{"formula": "Fe on W's site beside an adatom of H in free-standing monolayer 2H-WSe2", "xc": "dielectric-dependent range-separated hybrid r2SCAN", "remark": "a charge is only barely stable", "preferred charge state when the Fermi level lies at the middle of the band gap [e]": 0.00, "most positive stable charge state [e]": 1, "most negative stable charge state [e]": -2}
{"formula": "Si on S's site in free-standing monolayer 2H-WS2", "xc": "HSE06", "preferred charge state when the Fermi level lies at the middle of the band gap [e]": -1, "most positive stable charge state [e]": 0.00, "most negative stable charge state [e]": -1}